Computed values

When NO on the Ru(0001) surface at a p-cymene precoverage of 0.6 molecules nm⁻² (1.59 nm² cell, cymene: p-cymene) is calculated with optB88-vdW//rev-vdW-DF2 (remark: the same calculation in rev-vdW-DF2 missed its lab check on clean surfaces; the clean surface's cell may differ in width), the ΔΔE_ads vs. clean surface (positive = weaker binding) is -0.13 eV.
We ran r2SCAN+rVV10//rev-vdW-DF2 on CH3O adsorbed on Ir(111) precovered with 1.9 (EtCp) per nm² (1.61 nm² cell) (remark: the same calculation in rev-vdW-DF2 missed its lab check on clean surfaces; the clean surface's cell may differ in width) and found that its ΔΔE_ads vs. clean surface (positive = weaker binding) is 0.01 eV.